monoclinic B3Cd5ClO9 [Cm, No. 8], neutral missing B atom (V_{B}) (site 2 of 2), 36-atom cell, from the pure elements
functional: MACE-MPA-0 (machine-learned potential)
formation energy E_f: 8.19 eV

trigonal AgAl4Cu2Ir [P3m1, No. 156], neutral antisite Ir on the Al sublattice (Ir_{Al}) (next to 6 Al, 4 Cu and 3 Ir), 32-atom cell, from the pure elements
functional: DFT-HSE06
remark: doubtful: it includes the strain energy of another functional's geometry
formation energy E_f: 1.41 eV

triclinic C2CuF6O6S2 [P-1, No. 2]
functional: vdW-DF2
largest single-site spin moment (m_max): 0.681 Bohr magnetons

tetragonal GeIn2N4Zn(100) surface [I-42m, No. 121], 9.5 Å film
functional: DFT-HSE06
EA: 5.97 eV

orthorhombic Pb5S8Sn3 [Pmm2, No. 25], neutral missing S atom (V_{S}) (site 2 of 6), 32-atom cell
functional: DFT-r2SCAN
average outward displacement of the defect's nearest neighbors: -0.122 Å

monoclinic CuGe4La2Pt [C2, No. 5], K-on-La substitution (K_{La}) (next to 4 Cu, 10 Ge and 1 Pt), 1 in 8
functional: DFT-r2SCAN
substitution energy: 2.75 eV

CsTl2NbTeSe3 [Cm]
functional: PET-OMat-S (machine-learned potential)
heat of formation: -0.73 eV/atom

tetragonal Fe2La3N3P2(100) surface [I4/mmm, No. 139], 3.8 Å film
functional: DFT-HSE06
calculated E_gap: 0.00 eV